With DFT (r2SCAN), we obtain for the 15 O atoms (those within 4 Å of the defect) at an O vacancy with one H 2.1 Å away (charge -1; as H on metal; the missing O was bonded to 2 In and 2 Zn; the metals nearest to the vacant site are In at 1.4 Å, Zn at 2.2 Å, Zn at 2.6 Å, Zn at 2.7 Å and In at 2.7 Å) in amorphous phase of In-Ga-Zn-O with 5:1:6 cation stoichiometry (remark: not checked against measurements; a learned potential made the glass; the structure isn't a minimum in HSE06; it may ionize in a larger cell; metals trap two of the electrons, and in HSE06 such forms are almost never as stable as charge +1; without the cell's charged background, about 0.2 eV higher per unit of positive charge) an average initial-state O 1s core-level binding energy shift relative to the same atoms in the defect-free structure of -0.02 eV.
With RPBE//rev-vdW-DF2, we obtain for AlH3(N(CH3)3) adsorbed on Al/Cu-terminated η2-CuAl(001) (axes b < c < a) (remark: the same calculation in rev-vdW-DF2 missed its lab check on binding energies) a G_ads (harmonic), 10 Pa, 200 °C of 0.11 eV, a G_ads (harmonic), 10 Pa, 300 °C of 0.39 eV and a G_ads (harmonic), 10 Pa, 400 °C of 0.67 eV.
With DD-r2SCAN + one-dimensional multiphonon theory with HSE06 coupling, we obtain for Os on In's site in bixbyite In2O3 in Ia-3 (on the In site with 6 O neighbours at a mean 2.18 Å, net spin 3 μB at charge +2 and 2 μB at charge +1) (remark: from an extrapolated curve; near or past the s-wave limit, so it only shows fast capture; depends on where the coupling is taken; such values missed their lab check badly, and real capture can be far faster) an electron capture cross section by direct multiphonon emission at 300 K for the defect in charge state +2 of 2.1e-13 cm².
Calculations on a vacant Ge site near the boundary between SiO2 and a Ge(001) substrate (4.9 Å into the Ge from interface 1, at a site bonded to 4 Ge) with TASK (remark: one site in one model; a nearby site is lower; a lower state of another sort isn't counted; not converged with the cell's size; the same calculation in HSE06 missed its lab check) yield an effective U for charge state -3 of 0.37 eV.
With ωB97M-V/SMD//B3LYP-D4, we obtain for the first intermediate in the aqueous cleavage of the Si-N bond of Si(SiH3)(NH2)2-NHSiH3 (a cluster model of silicon-rich nitride) by HF with H3O⁺ (3 further explicit waters, etchant at 1 mol/L, its parts already together, associative path; at this point: adduct) a Wiberg index of the Si–O bond just formed of 0.45.
With r2SCAN on PBEsol geometries, we obtain for randomly placed F atoms on W sites in W in Im-3m (12.0 per 100 lattice sites) (remark: the lattice partly rebuilt itself on relaxing) an approximate relative contribution of tungsten to the PDOS at EF of 98 % and an approximate relative contribution of fluorine to the PDOS at EF of 2 %.
Calculations on aluminum substituting for zinc near the interface of amorphous Al2O3 on amorphous InGaZn4O7 (0.0 Å into the amorphous Al2O3 from interface 2, at a site bonded to 3 O) with hybrid DFT (HSE06) (remark: one site in one model; shallow levels aren't counted) yield a stable charge state q for any EF in the a-InGaZn4O7 gap of 1 e.
Calculations on the reaction Hf(NH3)Br2* → Hf(NH3)Br* + Br* on Hf/N-terminated HfN(100) with harmonic transition-state theory on RPBE//rev-vdW-DF2 yield a log₁₀ of the forward rate constant kf (s⁻¹) at 200 °C of 5.8, a log₁₀ of the forward rate constant kf (s⁻¹) at 300 °C of 7.0 and a log₁₀ of the forward rate constant kf (s⁻¹) at 400 °C of 7.8.
With hybrid DFT (HSE06), we obtain for Sn on As's site in zinc-blende GaAs in F-43m (charge 0, spin 1/2, about C1 symmetry, nucleus: Ga with 3 As at 2.45 to 2.46 Å and 1 Sn at 2.54 Å, 2.54 Å from the atom with the most spin) (remark: probably depends on the cell's size; sensitive to the k-mesh) a Voronoi spin population of the atom of 0.001 electrons, a s-orbital spin population in the atom's PAW sphere of -0.003 electrons, a PAW-sphere p spin population of the atom of -0.004 electrons and a d-orbital spin population in the atom's PAW sphere of 0.005 electrons.
With r2SCAN ΔSCF on r2SCAN+rVV10 geometries, we obtain for a Ga atom (in C2H5Ga; bonded to C, and to 3 O of the surface) of the adsorbed product of the step O-H* + O-GaEt2* → (O)2GaEt* + C2H6 (earlier: GaEt3 binds at O-H and loses Et as C2H6) on OH-terminated amorphous InGaZnO4 (6.9 OH nm⁻²) (coverage 0.86 per nm²) (remark: its lab check passed, but had no case like this; one small patch, and a learned potential made the glass; the surface is metastable, as it has a lower form; its calibration, in a metal, may not carry over; the product may have lower forms) a binding energy Eb of the gallium 2p3/2 level with respect to the vacuum level of the surface without adsorbates (calibrated to one measured line) of 1122.10 eV.
With vdW-DF2, we obtain for W(CO)6 adsorbed on bare Pt(111) (coverage 0.94 per nm², reacted: split into WC5O5 (on Pt) and CO (on Pt), 1 W-C bond opened) (remark: the same calculation in r2SCAN+rVV10 missed its lab check; other products may be lower) a reactive adsorption energy E_ads vs. gas-phase adsorbate (more negative = stronger binding) of -1.61 eV.
With DFT (r2SCAN), we obtain for an O atom (bonded to 2 In and 1 Ga; 2.48 Å from the defect) at interstitial H (charge +1; as a hydroxyl; nearest metals Ga at 2.3 Å, Ga at 2.4 Å, In at 2.5 Å, Ga at 3.0 Å and In at 3.0 Å) in a-In-Ga-O (cation ratio In:Ga = 1:2) (remark: not checked against measurements; a learned potential made the glass; without the cell's charged background, about 0.2 eV higher per unit of positive charge; with the core hole its sign may differ) an initial-state O 1s core-level shift (CLS) from the mean O binding energy in the defect-free film of -0.23 eV and an initial-state O 1s core-level shift (CLS) from the same atom's binding energy in the pristine structure of 0.05 eV.
With optB88-vdW//rev-vdW-DF2, we obtain for SiH3SiH2SiH2 adsorbed on Co/Si-terminated CoSi(100) precovered with 13.7 Si per nm² (1.17 nm² cell) (remark: the same calculation in rev-vdW-DF2 missed its lab check on clean surfaces; an adsorbate has partly split; an adsorbed state may be short-lived; the clean surface was searched harder than the layer) an E_ads − E_ads(clean surface), positive if weaker of 1.92 eV.
Calculations on interstitial B near the interface of SiO2 on Si(001) (model 2) (0.6 Å into the Si from interface 1, bonded to 2 O + 1 Si at charge +1, bonded to 2 O + 1 Si at charge -1) with hybrid DFT (HSE06) (remark: one site in one model; includes a wider rearrangement of the stack; not converged with the cell's size; this method missed its lab check) yield a (+1/0) charge transition level above the Si VBM of 0.35 eV, an energy from the +1/0 defect level up to the conduction band minimum of silicon of 0.78 eV, a (+1/0) charge transition level above the VBM of amorphous SiO2 of 4.11 eV and a depth of the (+1/0) defect level below the conduction band edge of amorphous SiO2 of 3.36 eV.
With HSE06-D3(BJ)//r2SCAN+rVV10 with a ωB97M-V cluster correction, we obtain for the etch step (*O)SiF3 + CF3(g) → *O• + SiF3(CF3)(g) (CF3• breaking the last Si-O back bond, from the Si side; once the site has reacted with 1 HF) on am-SiO2 with 4.1 F per nm² of surface (at a site where one Si atom starts bonded to F at 1.56, F at 1.56, F at 1.57, O at 1.60 Å, 1.45 nm² cell) (remark: not checked against measurements; one patch of a glass that a learned potential made; one site of one small amorphous model; the surface is metastable, as it has a lower form) an adsorption energy before reaction (negative if bound) of -0.26 eV, an energy change of reaction, separated reactants to products after desorption of 2.62 eV, an E(adsorbed products) − E(separated reactants) of 2.29 eV and an E_des of the gaseous product of 0.33 eV.
With r2SCAN on PBEsol geometries, we obtain for randomly placed Pt atoms on Ni sites in nickel silicide NiSi2 in Fm-3m (12.1 per 100 lattice sites, or 36% of the Ni sites) an approximate relative contribution of nickel to the PDOS at EF of 47 %, an approximate relative contribution of silicon to the PDOS at EF of 38 % and an approximate relative contribution of platinum to the PDOS at EF of 15 %.